Computed values

| Formula | Symmetry | Case | Method | Result |
|---|---|---|---|---|
| La2PdSi3 | P6/mmm | - | HSE06 | density of states within about 0.4 eV of the Fermi level 0.345 states/eV per atom |
| tetragonal RhNb | P4/mmm | - | WC | density of states within about 0.4 eV of the Fermi level 0.882 states/eV per atom |
| TlCdSb | Pnma | neutral Cd interstitial, 24-atom cell | OFR2 | density of states within about 0.4 eV of the Fermi level 0.257 states/eV per atom |
| Fe7Co | R-3m | neutral Fe vacancy (site 4 of 4), 32-atom cell | r2SCAN+rVV10 | density of states within about 0.4 eV of the Fermi level 0.578 states/eV per atom; spin polarisation near the Fermi level -52.98 %; net spin moment of the cell 79.28 μB; largest spin moment on one atom 2.988 μB |